DFT results

## rhombohedral Be₂Ni₃O₈ (R3̄m)
r²SCAN+U+rVV10, without spin-orbit coupling, over all directions results
CBM effective mass: 1.06 m₀

## NaCuS (R3m)
MPB, on r²SCAN with the gap of HSE06 results
lower wavelength bound of a waveguide's anomalous-dispersion regime: 1302 nm

## orthorhombic Li₂CrO₃ (Fddd)
r²SCAN+U results
rigidity modulus: 87 GPa
E-modulus: 214 GPa

## rhombohedral Sc₂Se₃ (R3̄m)
r2SCAN meta-GGA results
E_f: -1.9 eV atom⁻¹

## B3 BeTe
derived from HSE06 and from r²SCAN's bands fitted to HSE06's (with spin-orbit coupling) results
computed band gap in the presence of spin-orbit coupling: 2.39 eV
measured: band gap = 2.8 eV (zinc blende, 300 K, indirect, optical reflection)

## trigonal GaBCH₃F₃ (P3̄m1), gap: G0W0
G₀W₀@r²SCAN results
minimum vertical gap from one-shot GW before the excitonic correction: 8.63 eV

## orthorhombic Ra₂Pb(201) surface (Pnma)
r2SCAN meta-GGA results
γ_surf: 0.5 J m-2

## tetragonal CoZn (I4₁/amd)
r2SCAN meta-GGA results
E_f: 0.0 eV atom⁻¹